Computed values

NiNaK$_2$As$_2$ (Ibam, No. 72) was studied in GGA-PBE, where its largest spin moment on one atom equals 0.000 μB.